Computed values

* low quartz (silicon(IV) oxide), Cr substitutional on Si, charge +1, spin 1/2, about C2 symmetry, nucleus: Si with 4 O at 1.59 to 1.69 Å, 3.15 Å from the atom with the most spin, mean of 2 alike: HSE (remark: the isotropic part lacks core polarization) ²⁹Si a_iso -11.3 MHz, A_dip(²⁹Si) (A∥ = A_iso + 2A_dip) -1.15 MHz
* diamond cubic Si (Fd-3m), interstitial Re, charge 0, spin 1/2, about D2 symmetry, nucleus: Si with 4 Si at 2.35 to 2.39 Å and 1 Re at 2.72 Å, 2.72 Å from the atom with the most spin, mean of 2 alike, the higher in isotropic coupling's size of 2 such: DD-PBE0 on HSE06 geometries (remark: sensitive to the k-mesh; rough, as it's sensitive to the k-mesh; the isotropic part lacks core polarization) ²⁹Si a_iso 14.0 MHz, A_dip(²⁹Si) (A∥ = A_iso + 2A_dip) -0.49 MHz
* 4H-carborundum (P63mc), F substitutional on C adjacent to interstitial F, 4H polytype, charge +1, spin 1/2, on the quasi-cubic site of C, about C1 symmetry, nucleus: Si with 1 F at 1.80 Å and 3 C at 1.83 to 1.85 Å, 3.63 Å from the atom with the most spin: PBEsol on HSE06 geometries (remark: probably depends on the cell's size; the isotropic part lacks core polarization) ²⁹Si a_iso -29.2 MHz, A_dip(²⁹Si) (A∥ = A_iso + 2A_dip) -16.6 MHz
* β-trisilicon tetranitride, N-site vacancy, charge +2, spin 1/2, on the N site with 3 Si at a mean 1.73 Å, about Cs symmetry, nucleus: Si with 4 N at 1.72 to 1.76 Å, 2.96 Å from the atom with the most spin, mean of 4 alike: HSE (remark: this charge is never the stable one; the isotropic part lacks core polarization) ²⁹Si a_iso -5.39 MHz, A_dip(²⁹Si) (A∥ = A_iso + 2A_dip) -0.36 MHz
* orthorhombic disilicon dinitride oxide (Cmc21), Si-site vacancy, charge -1, spin 1/2, about C1 symmetry, nucleus: Si with 2 O at 1.66 to 1.81 Å and 3 N at 1.81 to 2.01 Å, part of the defect, 3.55 Å from the atom with the most spin: r2SCAN on HSE06 geometries (remark: this charge is never the stable one; the isotropic part lacks core polarization) ²⁹Si a_iso 0.57 MHz, A_dip(²⁹Si) (A∥ = A_iso + 2A_dip) -0.30 MHz